Computed values

orthorhombic ordered Ba0.5Ca0.5Al2Se2Te2 (C222)
functional: HSE12
calculated band gap Eg: 3.11 eV

tetragonal FeGaO4 (I41md), +1.6% biaxial strain in the (001) plane, other dimensions held
functional: HSE06 hybrid DFT
calculated band gap Eg: 0.41 eV